DFT results

monoclinic LuCoF5 in No. 15; PET-OMat-S (machine-learned potential) (remark: without LO-TO splitting); ω_max(Γ) 543 cm^-1
FeNi5 in Cmmm, +1.5% uniaxial strain along [001]; DFT (PBEsol); computed VBM–CBM gap 0.0 eV